r²SCAN gives Bi2CaO4 [R3m] an E(VB) − E(VB−1) of 0.32 eV. r2SCAN+rVV10 gives AcLaS4 [Cm] an E(VB) − E(VB−1) of 0.64 eV. r2SCAN+rVV10 gives LaRb3Se6Tb2 [C2/m] an E(VB) − E(VB−1) of 0.00 eV. r2SCAN+rVV10 predicts that CaN2Sn2 [R-3m] has an E(VB) − E(VB−1) of 1.04 eV. r2SCAN+rVV10 gives C6H4Cl4GaNSTe [P-1] an E(VB) − E(VB−1) of 0.44 eV. r2SCAN+rVV10 gives As2SeSr4 [Fd-3m] an E(VB) − E(VB−1) of 0.00 eV. r2SCAN+rVV10 gives CdNaPS4 [I-4] an E(VB) − E(VB−1) of 0.18 eV. r²SCAN predicts that Li2Bi(CO3)(PO4) [P21] has an E(VB) − E(VB−1) of 0.00 eV. r²SCAN predicts that MgNa2O7P2 [R32] has an E(VB) − E(VB−1) of 0.01 eV. r2SCAN+rVV10 gives Ag2PtF6 [R-3] an E(VB) − E(VB−1) of 0.00 eV. r²SCAN gives N4Sr4Zr [P-1] an E(VB) − E(VB−1) of 0.09 eV. r2SCAN+rVV10 predicts that Pm6S12U [R-3] has an E(VB) − E(VB−1) of 0.00 eV. r2SCAN+rVV10 predicts that Bi2CdCs4 [R-3m] has an E(VB) − E(VB−1) of 0.23 eV. r²SCAN predicts that AlF6In [P-31c] has an E(VB) − E(VB−1) of 0.00 eV. r2SCAN+rVV10 gives Cs2VSeS2 [C2/m] an E(VB) − E(VB−1) of 1.04 eV. r²SCAN gives Ca2Ge2K2O7 [P-31m] an E(VB) − E(VB−1) of 0.00 eV. r²SCAN predicts that Dy5Ho3N8 [R-3m] has an E(VB) − E(VB−1) of 0.00 eV. r²SCAN predicts that Au3BiO6 [C2/m] has an E(VB) − E(VB−1) of 0.77 eV. r2SCAN+rVV10 gives Cl8In2KRb [I-4] an E(VB) − E(VB−1) of 0.00 eV. r2SCAN+rVV10 gives Cs3SiTe3 [C2/m] an E(VB) − E(VB−1) of 0.08 eV. r²SCAN predicts that F2KLi [P4/nmm] has an E(VB) − E(VB−1) of 0.00 eV. r2SCAN+rVV10 gives Ac2Cs3LaTe6 [C2/m] an E(VB) − E(VB−1) of 0.00 eV. r²SCAN predicts that Ag7BrCl2S2 [Imm2] has an E(VB) − E(VB−1) of 0.00 eV. r²SCAN gives CeRuS3 [Pnma] an E(VB) − E(VB−1) of 0.00 eV.